With r2SCAN, we obtain for HfNbC2 (P4/mmm) a real dielectric function ε1(633 nm) of 3.8 and an imaginary dielectric function ε2(633 nm) of 7.3.
With r2SCAN, we obtain for Ag5BiS5 (C2/m) a 4d orbital population per Ag atom (occupied states) of 9.8, an Ag 4d-band center vs. EF (occupied states) of -3.81 eV, a 6s orbital population per Bi atom (occupied states) of 1.9, a Bi 6s-band center vs. EF (occupied states) of -10.57 eV, a 6p orbital population per Bi atom (occupied states) of 2.2 and a 3p orbital population per S atom (occupied states) of 4.8.
With r2SCAN, we obtain for HfZrFe2Ir2Al2 (P-4m2) a mean Bader atomic volume of hafnium of 11.8 Å³, a mean Bader atomic volume of zirconium of 11.7 Å³, a mean Bader atomic volume of iron of 14.7 Å³, a mean Bader atomic volume of iridium of 25.8 Å³ and a mean Bader atomic volume of aluminum of 6.3 Å³.
With HSE06, we obtain for MgMnF6 (R-3) a calculated band gap Eg of 5.2 eV.
With r²SCAN + spin-orbit coupling, we obtain for C17H13BrN4O2S (P-1) a spin-orbit-induced spin splitting in the valence band of 0.00 meV, a coefficient α of the SOC-induced valence-band spin splitting of 0.00 eV Å, a conduction-band spin splitting of 0.00 meV and a conduction-band spin-splitting coefficient α of 0.00 eV Å.
With r2SCAN, we obtain for Ta5Fe (C2/m) a Fe spin moment magnitude (with SOC) of 1.63 Bohr magnetons and a total ms (with SOC) of 0.44 μB per formula unit.
Calculations on TlGdTe2 (R-3m) with r²SCAN+rVV10 yield a pressure derivative of the band gap of -130 meV/GPa, a calculated change in band gap per unit volumetric strain of 4.59 eV, a calculated volume deformation potential of the minimum direct band gap of 4.96 eV, a logarithmic derivative of the magnetic moment with respect to volume of 0.00 and an incompressibility K of 35.3 GPa.
With r2SCAN, we obtain for CaMnRuP2 (I-4m2) a Mn–P nearest-neighbor distance of 2.36 Å, a Ru–P nearest-neighbor distance of 2.36 Å and a Ca–P nearest-neighbor distance of 3.05 Å.
Calculations on C30H26N4S4 (P-1) with r²SCAN + spin-orbit coupling yield a spin-orbit-induced spin splitting in the valence band of 0.00 meV, a coefficient α of the SOC-induced valence-band spin splitting of 0.00 eV Å, a conduction-band spin splitting of 0.00 meV and a conduction-band spin-splitting coefficient α of 0.00 eV Å.
Calculations on CoMo2S4 (C2/c) with r²SCAN shifted to the HSE06 gap yield a refractive index at 43° from [001] at a wavelength of 589 nm of 2.87, an index of refraction at 17° to the a-axis for a wavelength of 589 nm of 4.29 and a nb(589 nm) of 4.99.
Calculations on CaAgBi (Pnma) with r²SCAN+rVV10 yield an Ag–Bi nearest-neighbor distance of 2.95 Å and a Ca–Bi nearest-neighbor distance of 3.21 Å.
Calculations on C12H13N2O8V (P-1) with HSE06 yield a calculated direct band gap of 4.45 eV and a calculated band gap with SOC of 4.40 eV.
Calculations on LaCuZn3 (Cmcm) with r2SCAN yield a formation energy of -0.3 eV/atom.
Calculations on RhSbAs (P21/c) with r2SCAN yield a Pugh's ductility index (B/G) of 1.61, a longitudinal sound velocity of 5.33 km s⁻¹, a speed of sound (transverse waves) of 3.11 km s⁻¹, a vm of 3.44 km s⁻¹, a characteristic Debye temperature Θ of 380 K and a minimum phonon thermal conductivity of 0.88 W/(m K).
Calculations on AgSb2Te3 (Immm) with r²SCAN+rVV10 yield a mean Bader atomic volume of silver of 21.6 Å³, a mean Bader atomic volume of antimony of 26.6 Å³ and a mean Bader atomic volume of tellurium of 32.7 Å³.
Calculations on Fe2P-type MnFeP with r2SCAN yield a compression modulus of 189 GPa.
With r2SCAN, we obtain for CuZn3 (Cmcm) a calculated band gap Eg of 0.0 eV.
Calculations on SrAgAl2Si (Imm2) with r2SCAN yield a ρλ along the worst axis of 40.2 ×10⁻¹⁶ Ω m².
With r²SCAN+rVV10, we obtain for Tl2Ca3Br8 (C2/m) a ⟨q_Bader⟩(Tl) of 0.72 e, a ⟨q_Bader⟩(Ca) of 1.56 e and a ⟨q_Bader⟩(Br) of -0.77 e.
With HSE06, we obtain for SrIn6Sn2 (P-3m1) a calculated band gap Eg of 0.0 eV.
Calculations on H2I3 (Fdd2) with r²SCAN+rVV10 yield a N_1s(EF) of H in states/(eV·H atom) of 0.00 and a N_5p(EF) of I in states/(eV·I atom) of 0.80.
With r2SCAN, we obtain for CaTi2F10 (C2) a mean Bader atomic volume of calcium of 11.8 Å³, a mean Bader atomic volume of titanium of 6.6 Å³ and a mean Bader atomic volume of fluorine of 16.7 Å³.
With r2SCAN, we obtain for La2MgAlO6 (R-3) an ε2^inter(3 eV) of 0.16 and an ε2^inter(5 eV) of 0.04.
Calculations on Cs2Cu2HfTe4 (C222) with r²SCAN+rVV10 shifted to the HSE06 gap yield a calculated optical absorption onset relative to Eg of 0.52 eV, an E_onset (direct absorption, α = 10/μm) of 3.11 eV, a linear absorption coefficient (direct transitions, 589 nm) of 0.00 per μm and a theoretical maximum power conversion efficiency of a 0.5 μm thick solar cell from direct absorption of 9.4 %.